DFT results

orthorhombic Ta2FeNiGe2 (Pmn21, #31), (112) facet, slab: large by learned potential, on a structure that it relaxed and DFT didn't => hydrogen adsorption energy predicted by a machine-learning interatomic potential on a structure optimised by the potential rather than by DFT -1.06 eV, nitrogen adsorption energy predicted by a machine-learning interatomic potential on a structure optimised by the potential rather than by DFT -2.33 eV, ΔΔE_ads(H − N) with both relaxation and energies from a machine-learning interatomic potential and no DFT relaxation 1.27 eV
hexagonal YNi6Ge6 (P6/mmm, #191), (11-22) facet, slab: large by learned potential, on a structure that it relaxed and DFT didn't => hydrogen adsorption energy predicted by a machine-learning interatomic potential on a structure optimised by the potential rather than by DFT -0.16 eV, sulfur adsorption energy predicted by a machine-learning interatomic potential on a structure optimised by the potential rather than by DFT -1.74 eV, ΔΔE_ads(H − S) with both relaxation and energies from a machine-learning interatomic potential and no DFT relaxation 1.58 eV